Calculated properties

reaction Ir(EtCp)(cod)(g) + 1/2 Si2Cl6(g) + 4 H2(g) → IrSi(s) + cyclo[C(CHCH3)CHCHCHCH](g) + 2 C2H4(g) + C2H2(g) + 2 CH4(g) + 3 HCl(g), cod: 1,5-cyclooctadiene | RPBE//rev-vdW-DF2 (remark: this method missed its lab check, putting depositions too far uphill) | electronic energy of reaction 1.41 eV | reaction free energy at 200 °C with each gas at 1 bar -1.90 eV | reaction free energy at 300 °C with each gas at 1 bar -2.59 eV | reaction free energy at 400 °C with each gas at 1 bar -3.27 eV